{"compound": "HfO2", "space_group": "No. 29", "system": "silver hopping between interstitial positions, path: the lowest for long-range travel along one line, charge +1", "method": "DFT (r2SCAN)", "remark": "a rival form or path lies close; not checked against measurements", "ΔP_min, lowest principal value of the transition-state elastic dipole tensor less the orientational average of the ground-state one (P > 0 for expansion) [eV]": -7.4, "second-largest eigenvalue of the migration dipole tensor P_sad − ⟨Pgs⟩, ground state averaged over its orientations, positive sign for dilation [eV]": 2.5, "largest principal value of the saddle-point elastic dipole tensor relative to the orientationally averaged ground-state dipole tensor (positive for lattice expansion) [eV]": 17.1}
{"compound": "zinc-blende AlAs", "space_group": "F-43m", "system": "Si migration by the vacancy mechanism, path: the lowest for long-range travel, on Al's site, paired with a vacancy of Al, charge -2", "method": "DFT (r2SCAN)", "remark": "not checked against measurements", "ΔP_min, lowest principal value of the transition-state elastic dipole tensor less the orientational average of the ground-state one (P > 0 for expansion) [eV]": -3.8, "second-largest eigenvalue of the migration dipole tensor P_sad − ⟨Pgs⟩, ground state averaged over its orientations, positive sign for dilation [eV]": -3.0, "largest principal value of the saddle-point elastic dipole tensor relative to the orientationally averaged ground-state dipole tensor (positive for lattice expansion) [eV]": 4.3}
{"compound": "wurtzite ZnO", "system": "diffusion of zinc-site copper via zinc vacancies, path: the lowest for long-range travel within one plane, charge -2", "method": "hybrid DFT (HSE06)", "remark": "a rival form or path lies close; the supercell may bias an open shell's anisotropy; not checked against measurements", "ΔP_min, lowest principal value of the transition-state elastic dipole tensor less the orientational average of the ground-state one (P > 0 for expansion) [eV]": -11.0, "second-largest eigenvalue of the migration dipole tensor P_sad − ⟨Pgs⟩, ground state averaged over its orientations, positive sign for dilation [eV]": -3.8, "largest principal value of the saddle-point elastic dipole tensor relative to the orientationally averaged ground-state dipole tensor (positive for lattice expansion) [eV]": 0.1}
{"compound": "4H-SiC", "system": "copper hopping between interstitial positions, path: the lowest for long-range travel, charge +1", "method": "DFT-PBEsol", "remark": "a rival form or path lies close; not checked against measurements", "ΔP_min, lowest principal value of the transition-state elastic dipole tensor less the orientational average of the ground-state one (P > 0 for expansion) [eV]": -2.8, "second-largest eigenvalue of the migration dipole tensor P_sad − ⟨Pgs⟩, ground state averaged over its orientations, positive sign for dilation [eV]": 4.4, "largest principal value of the saddle-point elastic dipole tensor relative to the orientationally averaged ground-state dipole tensor (positive for lattice expansion) [eV]": 5.7}
{"compound": "rutile GeO2", "space_group": "No. 136", "system": "diffusion of oxygen-site fluorine via oxygen vacancies, path: the lowest for long-range travel along one line, charge +3", "method": "hybrid DFT (HSE06)", "remark": "the pair may not be bound; a rival form or path lies close; not checked against measurements", "ΔP_min, lowest principal value of the transition-state elastic dipole tensor less the orientational average of the ground-state one (P > 0 for expansion) [eV]": -8.9, "second-largest eigenvalue of the migration dipole tensor P_sad − ⟨Pgs⟩, ground state averaged over its orientations, positive sign for dilation [eV]": 8.0, "largest principal value of the saddle-point elastic dipole tensor relative to the orientationally averaged ground-state dipole tensor (positive for lattice expansion) [eV]": 16.0}
{"compound": "diamond cubic Si", "system": "nickel hopping between interstitial positions, path: the lowest for long-range travel, charge 0", "method": "DFT (r2SCAN)", "remark": "a rival form or path lies close; this method missed its lab check", "ΔP_min, lowest principal value of the transition-state elastic dipole tensor less the orientational average of the ground-state one (P > 0 for expansion) [eV]": -3.1, "second-largest eigenvalue of the migration dipole tensor P_sad − ⟨Pgs⟩, ground state averaged over its orientations, positive sign for dilation [eV]": -2.3, "largest principal value of the saddle-point elastic dipole tensor relative to the orientationally averaged ground-state dipole tensor (positive for lattice expansion) [eV]": -2.1}
{"compound": "anatase (TiO2)", "system": "hydrogen hopping between interstitial positions, path: the lowest for long-range travel within one plane, charge +1", "method": "DFT (r2SCAN)", "remark": "a rival form or path lies close; not checked against measurements", "ΔP_min, lowest principal value of the transition-state elastic dipole tensor less the orientational average of the ground-state one (P > 0 for expansion) [eV]": 0.3, "second-largest eigenvalue of the migration dipole tensor P_sad − ⟨Pgs⟩, ground state averaged over its orientations, positive sign for dilation [eV]": 0.3, "largest principal value of the saddle-point elastic dipole tensor relative to the orientationally averaged ground-state dipole tensor (positive for lattice expansion) [eV]": 3.4}
{"compound": "theta-Al2O3", "system": "chlorine hopping between interstitial positions, path: the lowest for long-range travel along one line, charge -1", "method": "hybrid DFT (HSE06)", "remark": "not checked against measurements", "ΔP_min, lowest principal value of the transition-state elastic dipole tensor less the orientational average of the ground-state one (P > 0 for expansion) [eV]": -16.8, "second-largest eigenvalue of the migration dipole tensor P_sad − ⟨Pgs⟩, ground state averaged over its orientations, positive sign for dilation [eV]": -2.8, "largest principal value of the saddle-point elastic dipole tensor relative to the orientationally averaged ground-state dipole tensor (positive for lattice expansion) [eV]": 16.1}
{"compound": "hexagonal GaN", "system": "zirconium hopping between interstitial positions, path: the lowest for long-range travel within one plane, charge +2", "method": "DFT-PBEsol", "remark": "a rival form or path lies close; not checked against measurements", "ΔP_min, lowest principal value of the transition-state elastic dipole tensor less the orientational average of the ground-state one (P > 0 for expansion) [eV]": -5.6, "second-largest eigenvalue of the migration dipole tensor P_sad − ⟨Pgs⟩, ground state averaged over its orientations, positive sign for dilation [eV]": 0.5, "largest principal value of the saddle-point elastic dipole tensor relative to the orientationally averaged ground-state dipole tensor (positive for lattice expansion) [eV]": 4.8}
{"compound": "CaF2-type NiSi2", "system": "oxygen hopping between interstitial positions, path: the lowest for long-range travel", "method": "DFT (r2SCAN)", "remark": "not checked against measurements", "ΔP_min, lowest principal value of the transition-state elastic dipole tensor less the orientational average of the ground-state one (P > 0 for expansion) [eV]": -9.4, "second-largest eigenvalue of the migration dipole tensor P_sad − ⟨Pgs⟩, ground state averaged over its orientations, positive sign for dilation [eV]": -3.3, "largest principal value of the saddle-point elastic dipole tensor relative to the orientationally averaged ground-state dipole tensor (positive for lattice expansion) [eV]": 3.5}
{"compound": "β-Ga2O3", "space_group": "C2/m", "system": "Na migration by the interstitial mechanism, path: the lowest for long-range travel along one line, charge +1", "method": "DFT-PBEsol", "remark": "not checked against measurements", "ΔP_min, lowest principal value of the transition-state elastic dipole tensor less the orientational average of the ground-state one (P > 0 for expansion) [eV]": -4.8, "second-largest eigenvalue of the migration dipole tensor P_sad − ⟨Pgs⟩, ground state averaged over its orientations, positive sign for dilation [eV]": 1.1, "largest principal value of the saddle-point elastic dipole tensor relative to the orientationally averaged ground-state dipole tensor (positive for lattice expansion) [eV]": 6.2}
{"compound": "bcc Mo", "system": "diffusion of molybdenum-site chromium via molybdenum vacancies, path: the lowest for long-range travel", "method": "DFT-PBEsol", "remark": "a rival form or path lies close; this method missed its lab check", "ΔP_min, lowest principal value of the transition-state elastic dipole tensor less the orientational average of the ground-state one (P > 0 for expansion) [eV]": -4.6, "second-largest eigenvalue of the migration dipole tensor P_sad − ⟨Pgs⟩, ground state averaged over its orientations, positive sign for dilation [eV]": 2.2, "largest principal value of the saddle-point elastic dipole tensor relative to the orientationally averaged ground-state dipole tensor (positive for lattice expansion) [eV]": 2.6}
{"compound": "fluorite-type CoSi2", "space_group": "Fm-3m", "system": "Ru migration by the vacancy mechanism, path: the lowest for long-range travel, on Co's site, paired with a vacancy of Co", "method": "DFT-PBEsol", "remark": "a rival form or path lies close; not checked against measurements", "ΔP_min, lowest principal value of the transition-state elastic dipole tensor less the orientational average of the ground-state one (P > 0 for expansion) [eV]": -2.3, "second-largest eigenvalue of the migration dipole tensor P_sad − ⟨Pgs⟩, ground state averaged over its orientations, positive sign for dilation [eV]": 8.4, "largest principal value of the saddle-point elastic dipole tensor relative to the orientationally averaged ground-state dipole tensor (positive for lattice expansion) [eV]": 12.5}
{"compound": "HfZrO4", "space_group": "Pc", "system": "K migration by the interstitial mechanism, an ordered alloy, path: the lowest for long-range travel along one line, charge +1", "method": "DFT (r2SCAN)", "remark": "a rival form or path lies close; not checked against measurements", "ΔP_min, lowest principal value of the transition-state elastic dipole tensor less the orientational average of the ground-state one (P > 0 for expansion) [eV]": -17.1, "second-largest eigenvalue of the migration dipole tensor P_sad − ⟨Pgs⟩, ground state averaged over its orientations, positive sign for dilation [eV]": 7.7, "largest principal value of the saddle-point elastic dipole tensor relative to the orientationally averaged ground-state dipole tensor (positive for lattice expansion) [eV]": 16.2}
{"compound": "C54 TiSi2", "space_group": "Fddd", "system": "Cr migration by the vacancy mechanism, path: the lowest for long-range travel along one line, on Ti's site, paired with a vacancy of Ti", "method": "RPBE", "remark": "a rival form or path lies close; not checked against measurements", "ΔP_min, lowest principal value of the transition-state elastic dipole tensor less the orientational average of the ground-state one (P > 0 for expansion) [eV]": -1.5, "second-largest eigenvalue of the migration dipole tensor P_sad − ⟨Pgs⟩, ground state averaged over its orientations, positive sign for dilation [eV]": 9.4, "largest principal value of the saddle-point elastic dipole tensor relative to the orientationally averaged ground-state dipole tensor (positive for lattice expansion) [eV]": 16.8}
{"compound": "2H-AlN", "system": "chromium hopping between interstitial positions, path: the lowest for long-range travel within one plane, charge +3", "method": "DFT-PBEsol", "remark": "a rival form or path lies close; the supercell may bias an open shell's anisotropy; not checked against measurements", "ΔP_min, lowest principal value of the transition-state elastic dipole tensor less the orientational average of the ground-state one (P > 0 for expansion) [eV]": -3.5, "second-largest eigenvalue of the migration dipole tensor P_sad − ⟨Pgs⟩, ground state averaged over its orientations, positive sign for dilation [eV]": 8.3, "largest principal value of the saddle-point elastic dipole tensor relative to the orientationally averaged ground-state dipole tensor (positive for lattice expansion) [eV]": 11.1}
{"compound": "InGaZnO4", "space_group": "No. 10", "system": "beryllium hopping between interstitial positions, with its cations ordered, path: the lowest for long-range travel along one line, charge +2", "method": "DFT-PBEsol", "remark": "a rival form or path lies close; not checked against measurements", "ΔP_min, lowest principal value of the transition-state elastic dipole tensor less the orientational average of the ground-state one (P > 0 for expansion) [eV]": -1.3, "second-largest eigenvalue of the migration dipole tensor P_sad − ⟨Pgs⟩, ground state averaged over its orientations, positive sign for dilation [eV]": 5.7, "largest principal value of the saddle-point elastic dipole tensor relative to the orientationally averaged ground-state dipole tensor (positive for lattice expansion) [eV]": 5.9}
{"compound": "beta-Si3N4", "system": "iron hopping between interstitial positions, path: the lowest for long-range travel along one line, charge +1", "method": "hybrid DFT (HSE06)", "remark": "the supercell may bias an open shell's anisotropy; not checked against measurements", "ΔP_min, lowest principal value of the transition-state elastic dipole tensor less the orientational average of the ground-state one (P > 0 for expansion) [eV]": -1.3, "second-largest eigenvalue of the migration dipole tensor P_sad − ⟨Pgs⟩, ground state averaged over its orientations, positive sign for dilation [eV]": -0.4, "largest principal value of the saddle-point elastic dipole tensor relative to the orientationally averaged ground-state dipole tensor (positive for lattice expansion) [eV]": 4.3}
{"compound": "rock-salt TiN", "space_group": "Fm-3m", "system": "F migration by the interstitial mechanism, path: the lowest for long-range travel", "method": "DFT-PBEsol", "remark": "not checked against measurements", "ΔP_min, lowest principal value of the transition-state elastic dipole tensor less the orientational average of the ground-state one (P > 0 for expansion) [eV]": -17.9, "second-largest eigenvalue of the migration dipole tensor P_sad − ⟨Pgs⟩, ground state averaged over its orientations, positive sign for dilation [eV]": 10.6, "largest principal value of the saddle-point elastic dipole tensor relative to the orientationally averaged ground-state dipole tensor (positive for lattice expansion) [eV]": 19.4}
{"compound": "face-centered cubic Rh", "system": "diffusion of rhodium-site cobalt via rhodium vacancies, path: the lowest for long-range travel", "method": "DFT-PBEsol", "remark": "this method missed its lab check", "ΔP_min, lowest principal value of the transition-state elastic dipole tensor less the orientational average of the ground-state one (P > 0 for expansion) [eV]": 0.0, "second-largest eigenvalue of the migration dipole tensor P_sad − ⟨Pgs⟩, ground state averaged over its orientations, positive sign for dilation [eV]": 0.7, "largest principal value of the saddle-point elastic dipole tensor relative to the orientationally averaged ground-state dipole tensor (positive for lattice expansion) [eV]": 11.2}
{"compound": "Au", "space_group": "Fm-3m", "system": "Zr migration by the vacancy mechanism, path: the lowest for long-range travel, on Au's site, paired with a vacancy of Au", "method": "RPBE", "remark": "the same calculation in PBEsol missed its lab check", "ΔP_min, lowest principal value of the transition-state elastic dipole tensor less the orientational average of the ground-state one (P > 0 for expansion) [eV]": -0.8, "second-largest eigenvalue of the migration dipole tensor P_sad − ⟨Pgs⟩, ground state averaged over its orientations, positive sign for dilation [eV]": 0.6, "largest principal value of the saddle-point elastic dipole tensor relative to the orientationally averaged ground-state dipole tensor (positive for lattice expansion) [eV]": 6.1}
{"compound": "alpha-quartz SiO2", "space_group": "P3221", "system": "Fe migration by the interstitial mechanism, path: the lowest for long-range travel along one line, charge +1", "method": "hybrid DFT (HSE06)", "remark": "the supercell may bias an open shell's anisotropy; not checked against measurements", "ΔP_min, lowest principal value of the transition-state elastic dipole tensor less the orientational average of the ground-state one (P > 0 for expansion) [eV]": -3.3, "second-largest eigenvalue of the migration dipole tensor P_sad − ⟨Pgs⟩, ground state averaged over its orientations, positive sign for dilation [eV]": -1.2, "largest principal value of the saddle-point elastic dipole tensor relative to the orientationally averaged ground-state dipole tensor (positive for lattice expansion) [eV]": 1.3}
{"compound": "ZB GaAs", "system": "manganese hopping between interstitial positions, path: the lowest for long-range travel, charge +2", "method": "DFT-PBEsol", "remark": "the same calculation in r2SCAN missed its lab check", "ΔP_min, lowest principal value of the transition-state elastic dipole tensor less the orientational average of the ground-state one (P > 0 for expansion) [eV]": 1.2, "second-largest eigenvalue of the migration dipole tensor P_sad − ⟨Pgs⟩, ground state averaged over its orientations, positive sign for dilation [eV]": 2.1, "largest principal value of the saddle-point elastic dipole tensor relative to the orientationally averaged ground-state dipole tensor (positive for lattice expansion) [eV]": 2.1}
{"compound": "MgO", "space_group": "Fm-3m", "system": "N migration by the vacancy mechanism, path: the lowest for long-range travel, on O's site, paired with a vacancy of O, charge +1", "method": "hybrid DFT (HSE06)", "remark": "a rival form or path lies close; not checked against measurements", "ΔP_min, lowest principal value of the transition-state elastic dipole tensor less the orientational average of the ground-state one (P > 0 for expansion) [eV]": -7.5, "second-largest eigenvalue of the migration dipole tensor P_sad − ⟨Pgs⟩, ground state averaged over its orientations, positive sign for dilation [eV]": -0.4, "largest principal value of the saddle-point elastic dipole tensor relative to the orientationally averaged ground-state dipole tensor (positive for lattice expansion) [eV]": 17.9}